Compound  Space group  Case  Method  Remark  ΔE<sub>sub</sub> [eV]
MgCd3Zn2Se6  Cm  As substituting for Se (site 4 of 6), 1 in 18  r²SCAN  -  2.41
NbMoCN  P-6m2  Sb substituting for Mo, 1 in 8  r²SCAN  -  5.28
Ge<sub>4</sub>LaNi<sub>6</sub>  No. 187  substitutional In on the Ge site (In<sub>Ge</sub>) (9-fold site), substituted fraction x = 1/12  GGA-PBEsol  -  1.24
BiInMg<sub>2</sub>  No. 123  substitutional Sn on the Bi site (Sn<sub>Bi</sub>), substituted fraction x = 1/8  HSE  -  0.09
D03 Fe<sub>3</sub>Ge  -  substitutional Cr on the Ge site (Cr<sub>Ge</sub>), substituted fraction x = 1/8  PET-OMat-S (machine-learned potential)  -  0.74
Ge<sub>2</sub>NiRuTi<sub>2</sub>  No. 31  substitutional In on the Ge site (In<sub>Ge</sub>) (next to 1 Ni, 3 Ru and 5 Ti), substituted fraction x = 1/8  vdW-DF2  doubtful: it includes the strain energy of another functional's geometry  1.80
β-CCuNS  No. 160  substitutional In on the Cu site (In<sub>Cu</sub>), substituted fraction x = 1/8  AM05  doubtful: it includes the strain energy of another functional's geometry  0.69
CaMgSn6  P4/mmm  Ta substituting for Ca, 1 in 4  r2SCAN+SOC  doubtful: it includes the strain energy of another functional's geometry  3.10
CdMgSSe  No. 156  substitutional As on the S site (As<sub>S</sub>) (site 3 of 3), substituted fraction x = 1/9  r²SCAN  -  3.14
Cu<sub>2</sub>Se<sub>3</sub>Si  No. 44  substitutional Cl on the Se site (Cl<sub>Se</sub>) (next to 3 Cu and 1 Si), substituted fraction x = 1/15  PET-OMat-S (machine-learned potential)  -  0.10
AgCu<sub>2</sub>PS<sub>4</sub>  No. 121  substitutional Hg on the Cu site (Hg<sub>Cu</sub>), substituted fraction x = 1/8  MACE-MPA-0+D3(BJ) (machine-learned potential)  -  0.92
Zr3PtPd2Al3  P31m  Ni substituting for Pd, 1 in 6  HSE  -  0.88